Within rev-vdW-DF2, PbBrI [R3m] (+1.2% biaxial strain in the (0001) plane) is found to have a unit cell dimension a of 4.550 Å, a c-axis length of 19.79 Å, a mass per unit volume of 5.813 g/cm3, an average nearest-neighbor distance of 3.133 Å, a minimum first-shell distance around Br of 3.075 Å and a longest Br–X distance (X = first-shell neighbor) of 3.075 Å.